crystal & functional & remark & neutral defect formation energy referenced to bcc W [eV] & E^f(q = 0) at the W-rich limit [eV] & E^f(q = 0) at the S-rich limit [eV] \\
\hline
vacancy of W in free-standing monolayer WS2 (2H) under 2% biaxial compression & r2SCAN+rVV10 & not checked against measurements & 6.94 & 6.94 & 4.43 \\